r2SCAN gives tetragonal barium silver oxide BaAgO₂(112) surface (P4/mmm) a specific surface energy of 0.81 J m⁻².
r²SCAN+rVV10 gives monoclinic Ag₂O₃S(112̄) surface (P2₁/c) a specific surface energy of 0.52 J m⁻².
r2SCAN predicts that monoclinic zirconium titanium nitride Zr₂Ti₂N₃(101) surface (C2/m) has a specific surface energy of 1.90 J m⁻².
r²SCAN+rVV10 gives trigonal ordered ZnTe₀.₈S₀.₂(213̄0) surface (P3m1) a specific surface energy of 0.36 J m⁻².
r2SCAN predicts that monoclinic ordered Mg₀.₈Zn₀.₂Se(001) surface (P2₁) has a specific surface energy of 0.47 J m⁻².
r²SCAN+rVV10 gives rhombohedral indium selenide In₃Se₂(011̄8) surface (R3̄m) (remark: perhaps lowered by a distortion) a specific surface energy of 0.24 J m⁻².
r2SCAN predicts that the (100) surface of ZrOsSi (Pnma) has a specific surface energy of 2.44 J m⁻².
r2SCAN predicts that hexagonal scandium tantalum nitride Sc₄TaN₅(101̄3) surface (P6₃/mmc) has a specific surface energy of 2.73 J m⁻².
r²SCAN+rVV10 predicts that cubic bismuth palladium selenide BiPdSe(211) surface (P2₁3) has a specific surface energy of 0.87 J m⁻².
r²SCAN+rVV10 gives the (11-20) surface of Rb2S2 (P-62m) (remark: may be polar) a specific surface energy of 0.40 J m⁻².
r2SCAN gives rhombohedral lanthanum bismuth oxide La₃BiO₆(213̄4) surface (R3̄) a specific surface energy of 0.74 J m⁻².
r2SCAN predicts that the (210) surface of A15 Mo3Pt (Pm-3n) has a specific surface energy of 2.88 J m⁻².
r2SCAN gives the (111) surface of Sc2SnSb (Cmcm) a specific surface energy of 0.69 J m⁻².
r²SCAN+rVV10 gives the (120) surface of Hg5Pb (Pmmn) a specific surface energy of 0.47 J m⁻².
r2SCAN predicts that monoclinic scandium rhenium oxide Sc₃ReO(101̄) surface (C2/m) has a specific surface energy of 1.51 J m⁻².
r2SCAN gives the (212) surface of LaAgMg2F8 (I4/mmm) (remark: perhaps lowered by a distortion) a specific surface energy of 0.23 J m⁻².
r2SCAN predicts that the (211) surface of michenerite (BiPdTe) has a specific surface energy of 0.61 J m⁻².
r2SCAN predicts that orthorhombic Bi₄O₄Se₃(102) surface (Amm2) has a specific surface energy of 0.42 J m⁻².
r2SCAN gives orthorhombic AsMgPSn(211) surface (I2₁2₁2₁) a specific surface energy of 0.79 J m⁻².
r²SCAN+rVV10 predicts that orthorhombic K-In-Bi compound K₃In₄Bi₄(114) surface (Immm) (remark: perhaps lowered by a distortion) has a specific surface energy of 0.34 J m⁻².
r2SCAN gives monoclinic Ba-Ag-In-Sn compound Ba₂Ag₃InSn₄(201) surface (C2) a specific surface energy of 0.61 J m⁻².
r²SCAN+rVV10 gives the (01-12) surface of B6As (R-3m) a specific surface energy of 2.59 J m⁻².
r2SCAN predicts that orthorhombic vanadium iron aluminum boride VFe₂AlB₄(111) surface (Pmmm) has a specific surface energy of 2.32 J m⁻².
r2SCAN gives the (10-11) surface of Y2O2(O2) (P-3m1) a specific surface energy of 0.39 J m⁻².